Simulation summary

We ran MS2 on tetragonal Cs2NbSeCl5 (#107) and found that its hole eff. mass (directional harmonic avg.) is 1.849 m₀.